First-principles data

formula & space group & system & functional & remark & result \\
\hline
Ti3GaN (010) & Cmcm & outermost layer 1.5 Ga (out of 2 Ga), subsurface 2 Ti and, on the other side, outermost layer 0.5 Ga (out of 2 Ga), subsurface 2 Ti & DFT (r2SCAN) & - & mean surface energy 2.35 J/m²; mean tensile surface stress averaged over directions 2.4 N/m \\
RuAsSe & P2_1 & Br on the Se site (BrSe), Wyckoff site 2a, x = 0.35, y = 0.88, z = 0.88 & DD-RSH-CAM & further charges may be stable & transition level above valence band (+1/0) 1.06 eV; transition level below conduction band (+1/0) 0.46 eV \\